First-principles data

When hexagonal K6CoSe4 (potassium cobalt selenide) (space group P63mc) is calculated with r²SCAN, the V/N is 32.1 A^3/atom.

When the (001) surface of PbDy2Te4 (space group P2/m) is calculated with r²SCAN (remark: 4f levels left out), the E_vac − E_VBM is 4.55 eV.

We ran HSE on orthorhombic Bi3NdO4Cl4 (space group Pmm2) (remark: 4f levels left out) and found that its calculated direct band gap is 3.68 eV.

When rhombohedral Fe5SiO8 (space group R3m) is calculated with r2SCAN+U, the frequency ω of the phonon with the highest infrared intensity is 774 1/cm, the IR intensity of the strongest mode is 2346 km/mol per formula unit, the volume-normalized sum of all IR mode intensities is 78.10 km/mol per Å³, the fraction of the total IR intensity in the strongest line is 21 % and the frequency of the highest optical mode at q = 0 neglecting LO–TO splitting is 785 1/cm.